First-principles data

We ran r²SCAN+rVV10 on the reaction Si-H + H2S → Si-SH + H2 of one molecule with one Si-H bond in amorphous SiC:H dielectric whose H atomic fraction is 42% (represented by Si40C44H60) (at one 1.51 Å bond picked as typical, with the attacked Si bonded to 1 H and 3 C, and the leaving H to 1 Si, with the molecule beside it, before it reacts) (remark: the glass is a bond-switching model) and found that its net Bader charge of the silicon atom under attack is 2.76 e, its Bader charge q(H) of the leaving atom is -0.67 e, its net Bader charge on the reacting molecule's S is 0.09 e and its net Bader charge on the transferring H is -0.05 e.
We ran PBEsol ΔSCF on r²SCAN+rVV10 geometries on a Cl atom (in Cl3Si; bonded to Si, and to Zn of the surface) of the adsorbed product of the step SiCl3* → SiCl2* + Cl* (earlier: Si2Cl6 dissociates at its bond to SiCl3; SiCl3 = trichlorosilyl) on bare wurtzite ZnO(10-10) (coverage 0.75 per nm²) (remark: its lab check passed, but had no case like this; the product may have lower forms) and found that its Cl 2p3/2 binding energy (referenced to the vacuum level of the adsorbate-free surface, calibrated to one measured line) is 204.63 eV.
We ran GGA-PBEsol on the band of the up-and-down vibration of H bonded to three Mo (mixed with the in-plane vibration of H bonded to three Mo; one mode per cell) at the reacting site after the step SiHMe3 → SiMe3* + H* on clean Mo(110) (1.1 nm² per periodic cell) (remark: such values missed their lab check in r2SCAN+rVV10; the product may have lower forms) and found that its harmonic vibrational wavenumber ν̃ is 1237 cm-1.
When an F atom (bonded to N; one of 3 alike) of intact adsorbed NF3 on clean monoclinic HfO2(-111) slab (adsorption density 0.76 nm⁻²) is calculated with r²SCAN ΔSCF on r²SCAN+rVV10 geometries (remark: not checked against measurements; at best metastable, as a reacted form is lower; less sure, as electrons probably drifted into a level that the hole pulls down), the F 1s core-electron binding energy shift (ΔCEBE) relative to F bound to N in an isolated NF3 molecule is -1.02 eV and the electronic relaxation part of the fluorine 1s XPS shift, referenced to F attached to N in NF3 vapour is -1.78 eV.
When H2 on 4H-SiC(0001) terminated by one H atom per surface Si atom (coverage 1.02 × 10¹⁴ cm⁻², molecular state) is calculated with RPBE-D3//r²SCAN+rVV10 (remark: not checked against measurements), the Ead (negative values indicate attraction to the surface) is -0.05 eV.
We ran r²SCAN on ZrB2 in No. 191 (AlB2 prototype, [0001] tensile loading, all other stresses zero) and found that its Zr-B bond length (most elongated bond of this type) under a tensile strain of 0% is 2.549 angstrom, its Zr-B bond length (most elongated bond of this type) under a tensile strain of 1% is 2.559 angstrom, its Zr-B bond length (most elongated bond of this type) under a tensile strain of 2.5% is 2.574 angstrom, its Zr-B bond length (most elongated bond of this type) under a tensile strain of 5% is 2.601 angstrom, its Zr-B bond length (most elongated bond of this type) under a tensile strain of 7.5% is 2.628 angstrom and its Zr-B bond length (most elongated bond of this type) under a tensile strain of 10% is 2.657 angstrom.
We ran transition-state theory on RPBE with PBEsol's prefactor on Pd/Ru(0001) (single adatom, B step, triangular microfacet) (remark: the same calculation in r2SCAN+rVV10 missed its lab check on barriers) and found that its hop frequency per pathway along the bottom of the step at 25 °C is 59000 s⁻¹, its hop frequency per pathway along the bottom of the step at 100 °C is 1.8e+06 s⁻¹, its hop frequency per pathway along the bottom of the step at 250 °C is 9e+07 s⁻¹ and its hop frequency per pathway along the bottom of the step at 400 °C is 7.8e+08 s⁻¹.
When a Mn dopant on an As site in monoclinic As2Se3 (4e site, 3-fold Se coordination, ⟨d⟩ = 2.42 Å) is calculated with HSE (remark: this charge state isn't settled), the nearest-neighbor Mn-Se distance (charge state +1) is 2.44 angstrom, the manganese displacement from the lattice site in the +1 charge state is 0.45 angstrom, the nearest-neighbor Mn-Se distance (charge state 0) is 2.49 angstrom, the manganese displacement from the lattice site in the 0 charge state is 0.38 angstrom, the nearest-neighbor Mn-Se distance (charge state -1) is 2.52 angstrom and the manganese displacement from the lattice site in the -1 charge state is 0.34 angstrom.
We ran G0W0@ωB97X-D3(BJ)//ωB97X-D3(BJ) on gaseous Ru(cod)(CO)3 (name: tricarbonyl(1,5-cyclooctadiene)ruthenium) (remark: not checked against measurements) and found that its binding energy of the occupied level numbered 7 from the HOMO, degenerate sets counted once is 11.4 eV, its binding energy of the occupied level numbered 8 from the HOMO, degenerate sets counted once is 11.8 eV, its binding energy of the occupied level numbered 9 from the HOMO, degenerate sets counted once is 12.4 eV, its binding energy of the occupied level numbered 10 from the HOMO, degenerate sets counted once is 12.6 eV, its binding energy of the occupied level numbered 11 from the HOMO, degenerate sets counted once is 12.9 eV and its binding energy of the occupied level numbered 12 from the HOMO, degenerate sets counted once is 14.0 eV.
When the etch step (*O)SiF3 + CF2(g) → SiF3-CF2-*O (CF2 inserting into the Si-O back bond; once the site has reacted with 2 HF) on a-SiO2 surface at a coverage of 4.1 F nm⁻² (one Si whose initial neighbour distances are F 1.56, F 1.57, F 1.57, O 1.60 Å, with the 1.60 Å bond the one that breaks, in a 1.45 nm² cell) is calculated with RPBE//r²SCAN+rVV10 (remark: not checked against measurements; an adsorbed atom ends beneath the surface; one patch of a glass that a learned potential made; one site of one small amorphous model; the surface is metastable, as it has a lower form), the ΔE_rxn (separated reactants → product, best site found) is -0.48 eV.
We ran GGA-PBEsol on an individual Sn atom on the (111) surface of Ag (no reaction with the surface) (remark: the same calculation in r2SCAN+rVV10 missed its lab check; the program warned about an electronic state) and found that its binding energy relative to the free atom (positive = bound) is 3.19 eV.
When a Si-on-Hf antisite in zircon-type HfSiO4 (total spin moment of 2 μB in the +2 charge state and 1 μB in the +1 charge state) is calculated with DD-r²SCAN (remark: the same atoms are lower as another defect), the mass-weighted displacement ΔQ between charge states +2 and +1 is 2.81 amu^½ Å and the maximum atomic displacement between charge states +2 and +1 is 0.15 angstrom.